Task: estimate the r2SCAN result for a rhombohedral Li8TaNb7O24(11-20) slab [R3] (outermost layer a half-occupied layer of O, subsurface a half-occupied layer of O and 2 O, from the bulk band edges).
Answer: IP 8.46 eV

Q: What does HSE06 give for a monoclinic YPO4(001) slab [P21/c] (outermost layer O, subsurface 2 O, from the bulk band edges)?
A: The IP is 9.06 eV.

Task: estimate the r2SCAN result for an orthorhombic WO3(100) slab [Pbcm] (outermost layer a half-occupied layer of O, subsurface W, from the bulk band edges).
Answer: IP 7.99 eV

Task: estimate the r2SCAN result for a tetragonal CuInSiS4(100) slab [I-4] (outermost layer a half-occupied layer of S, subsurface S, from the bulk band edges).
Answer: IP 6.46 eV

Q: What does r²SCAN+rVV10 give for a triclinic Nd2(C2O4)3·6H2O(01-1) slab [P-1] (outermost layer a half-occupied layer of C2H4, subsurface O, from the bulk band edges) (remark: 4f levels left out)?
A: The IP is 5.92 eV.

Q: What does r2SCAN give for a triclinic Ca2Bi2O5(010) slab [P-1] (outermost layer CaBi, subsurface BiO, from the bulk band edges)?
A: The IP is 4.95 eV.

Task: estimate the r²SCAN+U result for an orthorhombic BaSm2CoO5(013) slab [Immm] (outermost layer CoO, subsurface O, from the bulk band edges) (remark: 4f levels left out).
Answer: IP 4.34 eV

Q: What does r²SCAN+rVV10 give for a monoclinic Mg2Sn2As3P(001) slab [C2] (outermost layer a half-occupied layer of As, subsurface Mg, from the bulk band edges)?
A: The IP is 4.81 eV.

Task: estimate the r²SCAN+rVV10 result for the (132) surface of Cd2ZnSe3 [Imm2] (ending in Se over Cd2ZnSe, from the bulk band edges).
Answer: IP 5.88 eV

Task: estimate the r2SCAN result for a trigonal BiGaTeO6(10-10) slab [P312] (outermost layer BiO2, subsurface Te, from the bulk band edges).
Answer: IP 5.90 eV

Task: estimate the HSE06 result for an orthorhombic IOF3(011) slab [P212121] (outermost layer F, subsurface F and F, from the bulk band edges).
Answer: IP 9.05 eV

Task: estimate the HSE06 result for a monoclinic Ba2TiS4(10-1) slab [P21/m] (outermost layer Ba, subsurface S, from the bulk band edges).
Answer: IP 4.96 eV